DFT results

r2SCAN gives W4CuAgAl6 (C2/m) a lowest optical-branch frequency at the BZ center (negative for an imaginary mode) of 11.09 cm-1.